First-principles data

| compound | case | method | remark | result |
|---|---|---|---|---|
| α-Al2O3(0001) hydroxylated to 15.3 bridging OH/nm² | reaction O-H* + SiMeCl3 → O-SiMeCl2* + HCl (first ligand exchange), lateral cell size 1.37 nm² | r2SCAN+rVV10 | - | Si–O interatomic distance for the new bond in the product structure 1.59 Å |
| H/Si(100)-(2×1) with H-Si-Si-H dimers | etch step (*Si)2(*SiH)SiH + H2O2(g) → (*Si)(*SiH)SiH(OH) + *Si(OH) (H2O2 breaking the Si-Si back bond; doped with As; As in place of a subsurface Si, two bonds from the site), 1.18 nm² slab model | r2SCAN+rVV10 | for very heavy doping, and the dopant's effect is uncertain by about 0.1 eV; other bonds change too | new silicon–oxygen bond length in the product, shorter of two 1.68 Å; equilibrium length of the longer new Si-O bond in the product 1.82 Å |